DFT results

Task: estimate the PBEsol result for the (100) surface of CaZrAl2Pb2 (I4mm, tetragonal) (thickness t = 6.4 Å) (remark: doubtful).
Answer: electronic density of states near the Fermi level (within about 0.2 eV) 0.630 states/eV per atom

Q: What does PBE give for the (010) surface of WSiGe (Pmmn, orthorhombic) (thickness t = 16.0 Å)?
A: The electronic density of states near the Fermi level (within about 0.2 eV) is 0.532 states/eV per atom.

Q: What does PBE+D3(BJ) give for a (11-20) slab of AgAl (approx. thickness 9 Å, In instead of the outermost Al) (remark: doubtful)?
A: The electronic density of states near the Fermi level (within about 0.2 eV) is 0.264 states/eV per atom.

Task: estimate the LDA result for the (10-10) surface of AuCoAs2 (P-3m1, trigonal) (thickness t = 13.3 Å).
Answer: electronic density of states near the Fermi level (within about 0.2 eV) 0.596 states/eV per atom